Simulation summary

| Formula | Space group | Functional | Mean atomic volume [Å3/atom] |
|---|---|---|---|
| RuCo₃V₄ | No. 229 | r²SCAN+rVV10 | 12.3 |
| Bi₂HgRb₂Cs₂ | No. 166 | SevenNet-0 (machine-learned potential) | 59.4 |
| CdClI | No. 11 | r²SCAN+D3(BJ) | 31.8 |
| KLaCdF6 | P-6 | PET-MAD-S 1.6 (machine-learned potential) | 14.0 |
| Sc2V3O8 | C2/m | SevenNet-0 (machine-learned potential) | 11.4 |
| SnIn₃AgCu₃ | No. 25 | DFT (r2SCAN) | 18.6 |
| MnRuBiP3 | Pm | DFT-PBEsol | 15.8 |
| AgCu₂Au₉ | No. 65 | PET-OMat-S (machine-learned potential) | 17.0 |